When double-layer CdCl(OH) is calculated with r2SCAN+rVV10 (remark: this method failed a lab check: normal stiffness), the normal stiffness is 47.8 GPa/nm.
We ran r2SCAN+rVV10 with HSE06 band edges on the rhombohedral InSe(0001)/CaSO<sub>4</sub>(100) interface and found that its valence offset (film less substrate) is 3.09 eV and its conduction offset (film less substrate) is -4.01 eV.
When the fluorite-structured BaF<sub>2</sub>(110)–Cu<sub>3</sub>Au(111) interface is calculated with r2SCAN+rVV10 with HSE06 band edges, the electron barrier is 3.54 eV.
We ran r2SCAN+rVV10 with HSE06 band edges on the YFeO<sub>3</sub>(001)/BiFeO<sub>3</sub>(11-20) interface and found that its valence offset (film less substrate) is 0.01 eV and its conduction offset (film less substrate) is 0.26 eV.
We ran r2SCAN+rVV10 with HSE06 band edges on a TaB<sub>2</sub>(10-11) contact to c-BN(110) (remark: this method failed a lab check: a barrier's change between two metals on one substrate) and found that its electron barrier is 3.08 eV and its hole barrier is 2.72 eV.
When amorphous Ca<sub>0.7</sub>Y<sub>0.3</sub>O<sub>0.84</sub>N<sub>0.21</sub> on top of GaN is calculated with dielectric-dependent PBE0 (remark: a learned potential made the glass), the theoretical insulator gap is 2.954 eV.
When RuAl<sub>2</sub>(101) covered by tetragonal MoO<sub>2</sub>(100) is calculated with r2SCAN+rVV10 (remark: this method failed a lab check: work of separation), the work of separation is 2.17 J/m².
We ran r2SCAN with HSE06 band edges on an α-FeSi<sub>2</sub> contact on GaP(110) (remark: this method failed a lab check: a barrier's change between two contacts on one III–V crystal; this method failed a lab check: a barrier's change between two nitrides or other such compounds on Si or Ge) and found that its electron barrier is 1.11 eV and its hole barrier is 1.12 eV.
We ran r2SCAN+rVV10 on CaAg(010) covered by RuO<sub>2</sub>(110) and found that its work of separation is 3.20 J/m², its shortest distance across is 2.16 Å and its contact potential is 2.74 eV.
We ran r2SCAN+rVV10 on CaSnF<sub>6</sub>(11-20) covered by Ca<sub>4</sub>As<sub>2</sub>O(103) and found that its work of separation is 1.76 J/m², its shortest distance across is 2.12 Å and its interface dipole is 0.70 eV.
When an In<sub>0.1875</sub>Ga<sub>0.8125</sub>As<sub>0.625</sub>P<sub>0.375</sub>/AlP<sub>0.4375</sub>As<sub>0.5625</sub> heterostructure, pseudomorphic on GaAs(001) is calculated with HSE06 + spin-orbit coupling, the electron barrier from the first layer into the second is -0.123 eV, the hole barrier from the first layer into the second is 0.576 eV, the theoretical first layer's gap is 1.461 eV and the theoretical second layer's gap is 1.914 eV.
When Fd-3m YRh2(110) on F-43m GaN(110) is calculated with r2SCAN+rVV10 with HSE06 band edges (remark: this method failed a lab check: a barrier's change between two metals on one substrate), the electron barrier is 0.98 eV and the hole barrier is 2.02 eV.
When WIr on β-Ga2O3(100) is calculated with r2SCAN with HSE06 band edges (remark: this method failed its lab check), the electron barrier is 0.39 eV and the hole barrier is 3.80 eV.
We ran r2SCAN meta-GGA on a Ti<sub>5</sub>Ge<sub>3</sub> contact on ZnTe(110) and found that its interface energy is 0.87 J/m².
When PtP<sub>2</sub>(100) covered by NbIr(110) is calculated with r2SCAN+rVV10 (remark: this method failed a lab check: work of separation), the work of separation is 4.19 J/m².
We ran r2SCAN+rVV10 on Fm-3m Mg2Sn(111) on P63mc CdSe(10-10) and found that its work of separation is 0.70 J/m², its shortest distance across is 2.58 Å and its interface dipole is -1.35 eV.
We ran r2SCAN+rVV10 on the Al<sub>2</sub>O<sub>3</sub>(0001) (corundum type)–CuPd(110) interface (remark: this method failed a lab check: a work of adhesion's change between two substrates) and found that its work of separation is 1.38 J/m², its work of adhesion (at most twice the metal's surface energy) is 1.38 J/m² and its contact angle is 107 degrees.
When a Rh<sub>2</sub>Sn contact on ZnO(10-10) is calculated with r2SCAN with HSE06 band edges (remark: this method failed its lab check), the electron barrier is 0.21 eV and the hole barrier is 2.29 eV.
When amorphous ScYO3 on 4H-SiC is calculated with r2SCAN meta-GGA (remark: a learned potential made the glass), the insulator density is 4.396 g/cm³ and the insulator's optical permittivity is 3.976.
When a Pt<sub>2</sub>Te<sub>3</sub>(0001) contact to K<sub>2</sub>Pt(111) is calculated with r2SCAN+rVV10 with HSE06 band edges (remark: this method failed a lab check: a barrier's change between two metals on one substrate), the electron barrier is 1.60 eV and the hole barrier is 0.23 eV.
When Pna21 ZnCl2(010) on R-3m NaYS2(10-14) is calculated with r2SCAN+rVV10 with HSE06 band edges, the valence offset (film less substrate) is -1.56 eV and the conduction offset (film less substrate) is 0.83 eV.
We ran HSE06 + spin-orbit coupling on In0.0625Al0.5625Ga0.375N/Al0.875Ga0.125N on GaN(0001) (remark: this method failed a lab check: barrier for holes) and found that its hole barrier from the first layer into the second is 0.194 eV.
When Ga(010) on YVO4(110) (zircon structure) is calculated with r2SCAN+rVV10 (remark: this method failed a lab check: a work of adhesion's change between two substrates), the work of separation is 0.64 J/m², the work of adhesion (at most twice the metal's surface energy) is 0.64 J/m² and the contact angle is 121 degrees.
We ran r2SCAN meta-GGA on cobalt containing dissolved zirconium at 450 kelvin and found that its free energy of segregation to grain boundaries is -1.234 eV, its segregation energy at the deepest site is -1.815 eV and its volume added per dissolved atom is 10.293 Å³.